Calculated properties

Within ωB97M-V/C-PCM//B3LYP-D4 with no outer waters, the reaction [In(H<sub>2</sub>O)<sub>6</sub>]³⁺ + C<sub>4</sub>H<sub>13</sub>N<sub>3</sub> ⇌ [In(C<sub>4</sub>H<sub>13</sub>N<sub>3</sub>)(H<sub>2</sub>O)<sub>3</sub>]³⁺ + 3 H<sub>2</sub>O in aqueous solution (ligand, in any protonation state: diethylenetriamine) (remark: the same calculation in ωB97M-V/SMD missed its lab check) is found to have a log K for binding at 25 °C of 32.9.

the reaction [Ga(H<sub>2</sub>O)<sub>6</sub>]³⁺ + C<sub>6</sub>H<sub>5</sub>N<sub>3</sub> ⇌ [Ga(C<sub>6</sub>H<sub>5</sub>N<sub>3</sub>)(H<sub>2</sub>O)<sub>5</sub>]³⁺ + H<sub>2</sub>O in aqueous solution (ligand, in any protonation state: benzotriazole) was studied in PBE0-D3(BJ)/SMD//B3LYP-D4 with no outer waters (remark: the same calculation in ωB97M-V/SMD missed its lab check; the method's mean absolute error on like measurements is 8.8 log units), where its log K for binding at 25 °C equals 1.6.

the displacement of 2 H<sub>2</sub>O from aqueous [Sc(H<sub>2</sub>O)<sub>7</sub>]³⁺ by one HO<sub>2</sub>⁻ anion to form [Sc(HO<sub>2</sub>)(H<sub>2</sub>O)<sub>5</sub>]²⁺ (ligand, in any protonation state: peroxide) was studied in ωB97M-V/SMD//B3LYP-D4 with no outer waters (remark: this method missed its lab check; the method's mean absolute error on like measurements is 8.1 log units), where its log K for binding at 25 °C equals 23.3 and its standard-state reaction Gibbs free energy (25 °C) equals -132.9 kJ/mol.

Within PBE0-D3(BJ)/SMD//B3LYP-D4 with 12 explicit outer waters, the reaction [Cd(H<sub>2</sub>O)<sub>7</sub>]²⁺ + CH<sub>2</sub>N<sub>5</sub>⁻ ⇌ [Cd(CH<sub>2</sub>N<sub>5</sub>)(H<sub>2</sub>O)<sub>5</sub>]⁺ + 2 H<sub>2</sub>O in aqueous solution (ligand, in any protonation state: 5-aminotetrazolate) (remark: the same calculation in ωB97M-V/SMD missed its lab check; the method's mean absolute error on like measurements is 2.2 log units) is found to have a log K for binding at 25 °C of 7.0.

Within ωB97M-V/SMD//B3LYP-D4 with 12 explicit outer waters, the aqueous equilibrium [Cr(NH3)4(H2O)2]³⁺ + NH3 ⇌ [Cr(NH3)5(H2O)]³⁺ + H2O (remark: this method missed its lab check; the method's mean absolute error on like measurements is 1.8 log units) is found to have a log K for binding at 25 °C of 4.1 and a standard-state reaction Gibbs free energy (25 °C) of -23.5 kJ/mol.

the reaction [Co(NH<sub>3</sub>)(H<sub>2</sub>O)<sub>5</sub>]³⁺ + NH<sub>3</sub> ⇌ [Co(NH<sub>3</sub>)<sub>2</sub>(H<sub>2</sub>O)<sub>4</sub>]³⁺ + H<sub>2</sub>O in aqueous solution was studied in ωB97M-V/SMD//B3LYP-D4 with no outer waters (remark: this method missed its lab check; the method's mean absolute error on like measurements is 8.1 log units), where its log K for binding at 25 °C equals 11.0 and its standard-state reaction Gibbs free energy (25 °C) equals -62.8 kJ/mol.

the aqueous equilibrium [In(H2O)6]³⁺ + C6H6NO6³⁻ ⇌ [In(C6H6NO6)(H2O)3] + 3 H2O (ligand, in any protonation state: nitrilotriacetate) was studied in PBE0-D3(BJ)/SMD//B3LYP-D4 with 12 explicit outer waters (remark: the same calculation in ωB97M-V/SMD missed its lab check; the method's mean absolute error on like measurements is 2.2 log units), where its log K for binding at 25 °C equals 23.0.

Within r2SCAN-D4/SMD//B3LYP-D4 with 12 explicit outer waters, the aqueous equilibrium [Cd(H2O)7]²⁺ + NH2OH ⇌ [Cd(NH2OH)(H2O)5]²⁺ + 2 H2O (ligand, in any protonation state: hydroxylamine) (remark: the same calculation in ωB97M-V/SMD missed its lab check; the method's mean absolute error on like measurements is 1.9 log units) is found to have a log K for binding at 25 °C of 3.1.

the reaction [Ni(H<sub>2</sub>O)<sub>6</sub>]²⁺ + C<sub>3</sub>H<sub>5</sub>O<sub>3</sub>⁻ ⇌ [Ni(C<sub>3</sub>H<sub>5</sub>O<sub>3</sub>)(H<sub>2</sub>O)<sub>4</sub>]⁺ + 2 H<sub>2</sub>O in aqueous solution (ligand, in any protonation state: L-lactate) was studied in PBE0-D3(BJ)/SMD//B3LYP-D4 with no outer waters (remark: the same calculation in ωB97M-V/SMD missed its lab check; the method's mean absolute error on like measurements is 8.8 log units), where its log K for binding at 25 °C equals 7.2.

Within ωB97M-V/C-PCM//B3LYP-D4 with no outer waters, the ligand exchange [Ce(H₂O)₈]³⁺ + Cl⁻ → [CeCl(H₂O)₇]²⁺ + H₂O in water (remark: the same calculation in ωB97M-V/SMD missed its lab check) is found to have a log K for binding at 25 °C of 8.3.

Within PBE0-D3(BJ)/SMD//B3LYP-D4 with no outer waters, the complexation equilibrium [SnF<sub>2</sub>(H<sub>2</sub>O)<sub>4</sub>]²⁺ + F⁻ ⇌ [SnF<sub>3</sub>(H<sub>2</sub>O)<sub>3</sub>]⁺ + H<sub>2</sub>O in water (remark: the same calculation in ωB97M-V/SMD missed its lab check; the method's mean absolute error on like measurements is 8.8 log units) is found to have a log K for binding at 25 °C of 27.9.

[Ni(H<sub>2</sub>O)<sub>6</sub>]²⁺ + C<sub>2</sub>H<sub>3</sub>N ⇌ [Ni(C<sub>2</sub>H<sub>3</sub>N)(H<sub>2</sub>O)<sub>5</sub>]²⁺ + H<sub>2</sub>O in water (ligand, in any protonation state: acetonitrile) was studied in PBE0-D3(BJ)/SMD//B3LYP-D4 with 12 explicit outer waters (remark: the same calculation in ωB97M-V/SMD missed its lab check; the method's mean absolute error on like measurements is 2.2 log units), where its log K for binding at 25 °C equals 5.5.